monoclinic Si2GeN4 (space group P2_1/m) by LDA → a-axis length 7.701 Å, b lattice parameter 2.950 Å, unit cell dimension c 7.732 Å, density ρ 4.021 g/cm³, ⟨dNN⟩ 1.740 Å, cell angle beta (conventional cell) 119.6 °
orthorhombic Ge2ZrSiO6 (space group Amm2) by r2SCAN → a-axis length 7.052 Å, b lattice parameter 5.688 Å, unit cell dimension c 6.353 Å, density ρ 4.700 g/cm³, ⟨dNN⟩ 1.808 Å
orthorhombic Cd5S3SeTe (space group Imm2) by PBE → a-axis length 4.339 Å, b lattice parameter 4.340 Å, unit cell dimension c 30.47 Å, density ρ 5.006 g/cm³, ⟨dNN⟩ 2.623 Å, shortest S–neighbor distance in the first coordination shell 2.588 Å
SnSi6C7 (space group R3m), -2% biaxial strain in the (11-20) plane by PBE → a-axis length 3.125 Å, unit cell dimension c 53.53 Å, density ρ 4.030 g/cm³, ⟨dNN⟩ 1.878 Å, shortest Sn–neighbor distance in the first coordination shell 2.037 Å, longest Sn–X distance (X = first-shell neighbor) 2.169 Å
Ni4Ag3Sn11 (space group Amm2) by PBE → a-axis length 8.618 Å, b lattice parameter 9.404 Å, unit cell dimension c 9.189 Å
1T-PtSe2 (space group P-3m1) by PBE+D3(BJ) → a-axis length 3.772 Å, unit cell dimension c 4.818 Å, density ρ 9.877 g/cm³, ⟨dNN⟩ 2.526 Å, shortest Pt–neighbor distance in the first coordination shell 2.526 Å, longest Pt–X distance (X = first-shell neighbor) 2.526 Å; vs lab value: a = 3.724, c = 5.062 Å (trigonal, C6), density = 9.53 g/cm³
HfO2 (space group P42/nmc), +1.5% biaxial strain in the (110) plane by PBE → a-axis length 3.605 Å, unit cell dimension c 5.311 Å, density ρ 10.13 g/cm³, ⟨dNN⟩ 2.062 Å, shortest O–neighbor distance in the first coordination shell 2.062 Å, longest O–X distance (X = first-shell neighbor) 2.062 Å; vs lab value: unstrained HfO2 (phase not stated): density = 10.108 g/cm³ (X-ray diffraction)
trigonal SnMnNP (space group P3m1), +1% uniaxial strain along [1-100] by PBEsol → a-axis length 3.344 Å, unit cell dimension c 6.709 Å, density ρ 5.624 g/cm³, ⟨dNN⟩ 2.038 Å, shortest P–neighbor distance in the first coordination shell 2.196 Å, longest P–X distance (X = first-shell neighbor) 2.198 Å